Calculated properties

| formula | symmetry | theory | lattice constant a [Å] | lattice constant c [Å] | density [g/cm³] | mean distance to the nearest neighbour [Å] | mean distance from In to its 4 nearest neighbours [Å] | experimental value |
|---|---|---|---|---|---|---|---|---|
| AgInTe2 (silver indium telluride) | I-42d, No. 122 | DFT (LDA) | 6.362 | 12.66 | 6.197 | 2.732 | 2.788 | a = 6.43, c = 12.64 Å (chalcopyrite, polycrystal, X-ray powder diffraction), density 6.12 g/cm³ (chalcopyrite, X-ray) |